Compound & Symmetry & System & Theory & Result \\
\hline
ordered In$_{0.5}$Ga$_{0.5}$P & No. 156 & shear strain of +3% between the [11-20] and [1-100] directions & CHGNet 0.3.0+D3(BJ) (machine-learned potential) & energy relative to the unstrained structure 0.502 meV atom⁻¹; σ$_{shear}$ 0.255 GPa \\
vanadium tin sulfide VSnS$_{4}$ & No. 156 & (0001) plane strained biaxially by -2.25% & MACE-MPA-0+D3(BJ) (machine-learned potential) & energy relative to the unstrained structure 10.56 meV atom⁻¹; ⟨σ$_{∥}$⟩ (tension positive) -4.037 GPa \\